compound, system, theory, remark, result
α-cristobalite SiO2(101) with 4.9 single silanols per nm², "surface O atom (bonded to Si, and to Sb of the adsorbate; 0.4 Å below the adsorbate-free surface's top heavy atom) beside the adsorbed product of the step O-Sb(OEt)2* + Sb(SiMe3)3 → O-Sb(OEt)(Sb(SiMe3)2)* + SiMe3(OEt) (earlier: Sb(OEt)3 binds at O-H and loses OEt as EtOH), coverage 0.61 per nm²", r2SCAN ΔSCF on r2SCAN+rVV10 geometries, "its lab check passed, but had no case like this; the product may have lower forms", O 1s BE shift from the substrate line (initial-state part only) -0.32 eV
bare hexagonal La2O3(0001), "O atom (bonded to C; O-C 1.14 Å) of intact adsorbed Mo(CO)6, coverage 0.83 per nm²", r2SCAN ΔSCF on r2SCAN+rVV10 geometries, not checked against measurements; a bond of the surface opens, initial-state part of the O 1s shift (relative to O bonded to C in gaseous hexacarbonylmolybdenum) -0.78 eV